DFT results

According to GGA-PBE, HfNbV2O8 (space group C2/m) (on the lattice of HfNbIr2O8) has a largest on-site spin moment of 1.456 Bohr magnetons.
At the r²SCAN level, SnRuSr2O6 (space group I4/m) shows a largest on-site spin moment of 1.149 Bohr magnetons.
At the PBE+U level, the rubidium potassium iron oxide RbKFeO$_2$ (space group P2$_1$2$_1$2$_1$) shows a largest on-site spin moment of 3.670 Bohr magnetons.
According to GGA-PBEsol, the W-Pt-Co compound W$_6$PtCo (space group Pm$\bar{3}$) (in the W$_6$PtAl lattice) (remark: doubtful) has a largest on-site spin moment of 1.240 Bohr magnetons.
According to PBE+U, EuIrP (space group P213) has a largest on-site spin moment of 6.710 Bohr magnetons.
According to r²SCAN, the yttrium manganese oxide Y$_3$MnO$_6$ (space group Cmc2$_1$) has a largest on-site spin moment of 3.650 Bohr magnetons.
According to GGA-PBE, TaMoCo6 (space group P4/mmm) (+4.5% biaxial strain in the (001) plane) (remark: doubtful) has a largest on-site spin moment of 0.815 Bohr magnetons.
At the GGA-PBEsol level, the lanthanum praseodymium chloride LaPrCl$_6$ (space group P$\bar{6}$) ((0001) biaxial strain, ε = +2.4%) shows a largest on-site spin moment of 1.915 Bohr magnetons, a total energy per atom referenced to zero strain of 3.308 meV per atom and a mean in-plane stress σ$_∥$ (positive = tensile) of 0.938 GPa.
At the GGA-PBEsol level, Cd2Mn2SeTe3 (space group Cm) (+1.5% biaxial strain in the (001) plane) shows a largest on-site spin moment of 4.167 Bohr magnetons, a total energy per atom referenced to zero strain of 1.915 meV per atom and a mean in-plane stress σ$_∥$ (positive = tensile) of 0.707 GPa.
According to GGA-PBE, the lutetium cobalt silicide Lu$_2$Co$_3$Si$_5$ (space group C2/c) has a largest on-site spin moment of 0.290 Bohr magnetons.
At the r²SCAN level, VCuCl$_2$F (space group P2/m) (remark: not the ground state) shows a largest on-site spin moment of 2.654 Bohr magnetons.
At the r²SCAN level, NiAs-type MnSe ((0001) biaxial strain, ε = +1%) shows a largest on-site spin moment of 4.298 Bohr magnetons.